{"formula": "CsCl-type IrAl(110) / about 10 Å of melt-quenched TaN / CsCl-type IrAl(110) junction", "case": "averaged over 3 small configurations, listed bottom upward, close-packed rows parallel", "xc": "r2SCAN", "remark": "this method missed its lab check; a learned potential made the glass", "rigid work of separation (at the weakest rigid cut) [J/m²]": 3.85, "relaxed work of separation (at the weakest rigid cut) [J/m²]": 2.69}
{"formula": "Ru(hcp)(0001) / a-W2C, about 10 Å, melt-quenched / Ru(hcp)(0001)", "case": "averaged over 3 small configurations, listed bottom upward, close-packed rows parallel", "xc": "r2SCAN", "remark": "this method missed its lab check; a learned potential made the glass; the film has reacted with the leads", "rigid work of separation (at the weakest rigid cut) [J/m²]": 5.32, "relaxed work of separation (at the weakest rigid cut) [J/m²]": 4.85}
{"formula": "the fcc Ir(111) / about 10 Å of melt-quenched Ta3SiN2 / fcc Ir(111) junction", "case": "the lowest in energy of 3 small samples, listed from the bottom up, close-packed rows parallel, the two leads aligned", "xc": "r2SCAN", "remark": "this method missed its lab check; a learned potential made the glass", "rigid work of separation (at the weakest rigid cut) [J/m²]": 3.91, "relaxed work of separation (at the weakest rigid cut) [J/m²]": 3.71, "rigid work of separation (between the lower Ir and the Ta3SiN2) [J/m²]": 5.66, "rigid work of separation (between the Ta3SiN2 and the upper Ir) [J/m²]": 6.17}
{"formula": "B20 CoSi(001) / about 10 Å of melt-quenched TaN / B20 CoSi(001) junction", "case": "averaged over 3 small configurations, listed bottom upward, close-packed rows parallel", "xc": "r2SCAN", "remark": "this method missed its lab check; a learned potential made the glass", "rigid work of separation (at the weakest rigid cut) [J/m²]": 4.06, "relaxed work of separation (at the weakest rigid cut) [J/m²]": 3.31}
{"formula": "fcc-Ir(111)/melt-quenched-TiN/fcc-Ir(111) stack with a barrier of about 15 Å", "case": "mean of 3 small samples, listed from the bottom up, close-packed rows parallel, the two leads aligned", "xc": "r2SCAN", "remark": "this method missed its lab check; a learned potential made the glass", "rigid work of separation (at the weakest rigid cut) [J/m²]": 4.00, "relaxed work of separation (at the weakest rigid cut) [J/m²]": 3.57}
{"formula": "calcium difluoride", "sg": "Fm-3m", "case": "cleavage on the (211) plane, fluorite structure, cleaved between atomic layers 1.11 Å apart, both surfaces terminated by Ca and F", "xc": "PBEsol on rescaled r2SCAN geometries", "remark": "not checked against measurements", "rigid work of separation (both faces together, unrelaxed) [J/m²]": 2.61, "peak traction (in rigid separation, estimated at r2SCAN's peak opening) [GPa]": 13.5}
{"formula": "the CsCl-type NiAl(110) / about 10 Å of melt-quenched W2N / CsCl-type NiAl(110) junction", "case": "the lowest in energy of 3 small samples, listed from the bottom up, close-packed rows parallel", "xc": "r2SCAN", "remark": "this method missed its lab check; a learned potential made the glass; the film has reacted with the leads", "rigid work of separation (at the weakest rigid cut) [J/m²]": 3.12, "relaxed work of separation (at the weakest rigid cut) [J/m²]": 1.86, "rigid work of separation (between the lower NiAl and the W2N) [J/m²]": 3.12, "rigid work of separation (between the W2N and the upper NiAl) [J/m²]": 4.27}
{"formula": "melt-quenched WO2 interlayer about 7 Å thick between bcc W(110) electrodes", "case": "averaged over 3 small configurations, listed bottom upward, close-packed rows parallel", "xc": "r2SCAN", "remark": "this method missed its lab check; a learned potential made the glass; the film has reacted with the leads", "rigid work of separation (at the weakest rigid cut) [J/m²]": 2.16, "relaxed work of separation (at the weakest rigid cut) [J/m²]": 1.01}
{"formula": "hafnium(IV) oxide", "sg": "P2_1/c", "case": "cleavage on the (010) plane, baddeleyite polymorph, lattice parameters a < b < c, monoclinic angle 100°, split between atomic planes spaced by 0.08 Å to give two oxygen-terminated surfaces", "xc": "r2SCAN", "remark": "not checked against measurements", "rigid work of separation (both faces together, unrelaxed) [J/m²]": 6.36, "peak traction (in rigid separation) [GPa]": 47.0, "opening at the peak traction [Å]": 0.55, "rigid work of separation per broken bond [eV]": 1.32}
{"formula": "fcc-Cu(111)/melt-quenched-W5Si3/fcc-Cu(111) stack with a barrier of about 10 Å", "case": "mean of 3 small samples, listed from the bottom up, close-packed rows parallel, the two leads twinned", "xc": "r2SCAN", "remark": "this method missed its lab check; a learned potential made the glass", "rigid work of separation (at the weakest rigid cut) [J/m²]": 3.05, "relaxed work of separation (at the weakest rigid cut) [J/m²]": 2.71}
{"formula": "MnP-type NiSi(010) / about 10 Å of melt-quenched TaN / MnP-type NiSi(010) junction", "case": "best of 3 small samples by total energy, bottom/middle/top order, close-packed rows ∥ close-packed rows", "xc": "PBEsol", "remark": "the same calculation in r2SCAN missed its lab check; a learned potential made the glass", "rigid work of separation (at the weakest rigid cut) [J/m²]": 3.67, "relaxed work of separation (at the weakest rigid cut) [J/m²]": 2.73, "rigid work of separation (between the lower NiSi and the TaN) [J/m²]": 4.30, "rigid work of separation (between the TaN and the upper NiSi) [J/m²]": 3.67}
{"formula": "fcc-Rh(111)/melt-quenched-TiN/fcc-Rh(111) stack with a barrier of about 15 Å", "case": "minimum energy among 3 small samples, stack listed from the bottom, parallel close-packed rows, electrodes aligned with each other", "xc": "r2SCAN", "remark": "this method missed its lab check; a learned potential made the glass; the film is partly ordered; it has moments that may be an artifact", "rigid work of separation (at the weakest rigid cut) [J/m²]": 3.57, "relaxed work of separation (at the weakest rigid cut) [J/m²]": 3.40, "rigid work of separation (between the lower Rh and the TiN) [J/m²]": 5.43, "rigid work of separation (between the TiN and the upper Rh) [J/m²]": 4.84}